First-principles data

Calculations on a Cl atom occupying an O lattice site (Cl_{O}) in AuSeO3 [P-1] (Wyckoff site 2i, x = 0.39, y = 0.06, z = 0.82) with DD-RSH-CAM yield an ε(0/-1) − Ev of 2.03 eV and an Ec − ε(0/-1) of 1.14 eV.

With r2SCAN with HSE06 band edges, we obtain for a Mn atom occupying a Si lattice site (Mn_{Si}) in zinc-blende SiC an ε(+1/0) − Ev of 1.55 eV and an Ec − ε(+1/0) of 0.68 eV.

Calculations on a S atom occupying a Cl lattice site (S_{Cl}) in matlockite-type BiOCl with r2SCAN+rVV10 with HSE06 band edges (remark: further charges may be stable) yield an ε(+3/+1) − Ev of 1.06 eV and an Ec − ε(+3/+1) of 2.52 eV.

With DD-RSH-CAM, we obtain for a Sn atom occupying a Sb lattice site (Sn_{Sb}) in orthorhombic Sb2Se3 (direct coordinates 0.03 0.25 0.24, Wyckoff symbol 4c) (remark: further charges may be stable; The perfect crystal gains by a distortion that a defect or a carrier set off in another calculation, so it is probably unstable at 0 K, and these numbers are for the undistorted form) an ε(0/-1) − Ev of 0.36 eV and an Ec − ε(0/-1) of 0.61 eV.